| Compound | System | Method | Remark | Final-state (screening) part of the O 1s shift (relative to the substrate's own line) [eV] |
|---|---|---|---|---|
| hydroxylated w-ZnO(0001) with a bridging OH coverage of 5.6 nm⁻² | O atom (bonded to C; 3.7 Å above the adsorbate-free surface's top heavy atom; one of 3 alike) of intact adsorbed Mo(CO)6, coverage 0.92 per nm² | r2SCAN ΔSCF on r2SCAN+rVV10 geometries | its lab check passed, but had no case like this; the slab has an unscreened polarization field; a bond of the surface opens | 0.72 |
| amorphous SiO2 with 4.1 Si-CH3 per nm² | O atom (in a molecule with no bond to the surface; bonded to C and Hf) of intact adsorbed Hf(MeCp)2Me(OMe), coverage 0.69 per nm² | r2SCAN ΔSCF on r2SCAN+rVV10 geometries | its lab check passed, but had no case like this; one small patch, and a learned potential made the glass | -0.72 |